Simulation summary

With HSE06 hybrid DFT, we obtain for Hf at a substitutional site in diamond (carbon) (charge +1, spin 1/2, about Cs symmetry, nucleus: C with 3 C at 1.46 to 1.53 Å and 1 Hf at 1.89 Å, with the most spin, mean of 2 alike) a smallest-magnitude principal component of the carbon-13 HFC tensor of 4.15 MHz, a ¹³C hyperfine principal value A$_{2}$ (intermediate in magnitude) of 4.47 MHz, an A(¹³C) principal value (largest in magnitude) of 105 MHz and a core spin-polarisation contribution to the ¹³C Fermi contact term of -39.9 MHz.